{"formula": "aqueous-phase Si–N bond breaking by H2SO4 in silicon nitride modeled by the Si(NHSiH3)2(OH)-NHSiH3 cluster", "case": "3 extra explicit H2O, [preassociated etchant] = 1 M, associative alternative to the lowest-energy path found", "xc": "ωB97M-V/C-PCM//B3LYP-D4", "remark": "this method missed its lab check; ωB97M-V's Si-N barriers are far below those from measured etch rates", "activation free energy at 25 °C (largest rise from the reactants or any earlier minimum) [kJ/mol]": 21.0}
{"formula": "the aqueous cleavage of the B-N bond of B(OH)2-NHSiH3 (a cluster model of SiBN) by HF", "case": "3 further explicit waters, etchant at 1 mol/L, associative path", "xc": "PBE0-D3(BJ)/SMD//B3LYP-D4", "remark": "this method missed its lab check", "activation free energy at 25 °C (largest rise from the reactants or any earlier minimum) [kJ/mol]": 73.7, "log10 of the reaction rate per bond in 1/s from the Eyring equation at 25 °C with 1 M etchant": -0.1}